Computed values

According to transition-state theory on rev-vdW-DF2//r²SCAN+rVV10, the reaction O-H* + RuCp2 → O-Ru(C5H5)* + CpH (RuCp2 = bis(cyclopentadienyl)ruthenium) at a full inhibitor layer of bis(dimethylamino)dimethylsilane (bound by SiMe2(NMe2)2 + H* → SiC4H12N* + C2H7N; 0.7 per nm²) on SiOCH, modeled as methylated amorphous SiO2 with 2.8 Si-CH3 and 1.4 OH per nm² (1.45 nm² supercell, gas pressure 10 Pa) (remark: not checked against measurements; one patch of a glass that a learned potential made; the slab may have a lower form; with estimated vibrations) has a log10 of the net rate per site in s⁻¹, ignoring competing reactions (150 °C) of -25.9, a log10 of the net rate per site in s⁻¹, ignoring competing reactions (250 °C) of -20.1 and a log10 of the net rate per site in s⁻¹, ignoring competing reactions (350 °C) of -16.2.
According to transition-state theory on ωB97M-V//r²SCAN+rVV10, the reaction O-H* + Hf(MeCp)2Me(OMe) → O-Hf(MeCp)2(OMe)* + CH4 (Hf(MeCp)2Me(OMe) = methoxo(methyl)bis(methylcyclopentadienyl)hafnium) at a full inhibitor layer of butylphosphonic acid (bound by BuPO3H2 + OH* → PC4H10O3* + H2O; 3.3 per nm²) on a-HfO2 (6.7 OH/nm²) (1.19 nm² supercell, gas pressure 10 Pa) (remark: not checked against measurements; a spectator ligand has slipped on or left its metal; an unconfirmed saddle; one patch of a glass that a learned potential made; the separated products may be too high; with estimated vibrations) has a log10 of the net rate per site in s⁻¹, ignoring competing reactions (150 °C) of -24.5, a log10 of the net rate per site in s⁻¹, ignoring competing reactions (250 °C) of -20.7 and a log10 of the net rate per site in s⁻¹, ignoring competing reactions (350 °C) of -18.1.
According to transition-state theory on optB88-vdW//r²SCAN+rVV10, the reaction Hf(NEtMe)4 → Hf(NEtMe)3* + NEtMe* (Hf(NEtMe)4 = tetrakis(ethylmethylamido)hafnium) at a full inhibitor layer of acetylacetone (enol) (bound by Hacac → C5H7O2* + ½ H2; 2.5 per nm²) on bare ruthenium(0001) (1.57 nm² supercell, gas pressure 10 Pa) (remark: not checked against measurements; the inhibitors move aside, over an unknown barrier; with estimated vibrations) has a log10 of the net rate per site in s⁻¹, ignoring competing reactions (150 °C) of -14.5, a log10 of the net rate per site in s⁻¹, ignoring competing reactions (250 °C) of -13.0 and a log10 of the net rate per site in s⁻¹, ignoring competing reactions (350 °C) of -12.0.
At the transition-state theory on r²SCAN+rVV10 level, the reaction [C4H7O]* + MoO2Cl2 → Cl* + [C4H7O]MoO2Cl* at a full inhibitor layer of butanal (bound by butanal → C4H7O* + ½ H2; 4.0 per nm²) on bare tungsten(110) (1.48 nm² supercell, gas pressure 10 Pa) (remark: not checked against measurements; a higher saddle may lie on the way; the product can fall back, so it assumes a further step that takes 1 s; with estimated vibrations) shows a log10 of the net rate per site in s⁻¹, ignoring competing reactions (250 °C) of -0.8, a log10 of the net rate per site in s⁻¹, ignoring competing reactions (400 °C) of -3.2 and a log10 of the net rate per site in s⁻¹, ignoring competing reactions (550 °C) of -5.2.
According to transition-state theory on optB88-vdW//r²SCAN+rVV10, the reaction MoO2Br2 → MoO2Br* + Br* on amorphous TiO2 with 4.1 OH per nm² (1.46 nm² cell, gas at 10 Pa) (remark: r2SCAN+rVV10 missed its lab check on sticking probabilities; one patch of a glass that a learned potential made; the product can fall back, so it assumes a further step that takes 1 s; the saddle may be that of another motion; with estimated vibrations) has a log10 of the net rate per site in s⁻¹, ignoring competing reactions (150 °C) of -1.9, a log10 of the net rate per site in s⁻¹, ignoring competing reactions (250 °C) of -4.3, a log10 of the net rate per site in s⁻¹, ignoring competing reactions (350 °C) of -5.9 and a log10 of the net rate per site in s⁻¹, ignoring competing reactions (450 °C) of -7.0.
At the transition-state theory on rev-vdW-DF2//r²SCAN+rVV10 level, the reaction Mo(CO)6 → Mo(CO)5* + CO at a full inhibitor layer of benzenethiol (bound by PhSH + NH2* → C6H5S* + NH3; 3.4 per nm²), less one molecule per cell, on amorphous Si3N4 surface with 4.3 NH2 nm⁻² and 4.3 NH nm⁻² (1.16 nm² supercell, gas pressure 10 Pa) (remark: not checked against measurements; an unconfirmed saddle; its edge-sharing tetrahedra may be unusually reactive; one patch of a glass that a learned potential made; the slab has a lower form; with estimated vibrations) shows a log10 of the net rate per site in s⁻¹, ignoring competing reactions (150 °C) of -13.8, a log10 of the net rate per site in s⁻¹, ignoring competing reactions (250 °C) of -11.3 and a log10 of the net rate per site in s⁻¹, ignoring competing reactions (350 °C) of -9.6.
At the transition-state theory on r²SCAN+rVV10 level, the reaction MoO2Cl2 → MoO2Cl* + Cl* at a full inhibitor layer of trimethoxy(phenyl)silane (bound by SiPh(OMe)3 → SiC9H13O3* + ½ H2; 1.3 per nm²), less one molecule per cell, on bare molybdenum(110) (1.54 nm² supercell, gas pressure 10 Pa) (remark: not checked against measurements; an upper limit; with estimated vibrations) shows a log10 of the net rate per site in s⁻¹, ignoring competing reactions (250 °C) of 4.2, a log10 of the net rate per site in s⁻¹, ignoring competing reactions (400 °C) of 4.2 and a log10 of the net rate per site in s⁻¹, ignoring competing reactions (550 °C) of 4.1.
At the transition-state theory on r²SCAN+rVV10 level, the reaction Mo(MeCp)(CO)2(NO) → Mo(MeCp)(CO)(NO)* + CO (Mo(MeCp)(CO)2(NO) = dicarbonyl(methylcyclopentadienyl)(nitrosyl)molybdenum) at a full inhibitor layer of bis(dimethylamino)dimethylsilane (bound by SiMe2(NMe2)2 + H* → SiC4H12N* + C2H7N; 1.8 per nm²), less one molecule per cell, on a-Al2O3 (7.2 OH/nm²) (1.11 nm² supercell, gas pressure 10 Pa) (remark: not checked against measurements; an unconfirmed saddle; one patch of a glass that a learned potential made; the slab has a lower form; with estimated vibrations) shows a log10 of the net rate per site in s⁻¹, ignoring competing reactions (150 °C) of -6.1, a log10 of the net rate per site in s⁻¹, ignoring competing reactions (250 °C) of -5.4 and a log10 of the net rate per site in s⁻¹, ignoring competing reactions (350 °C) of -4.9.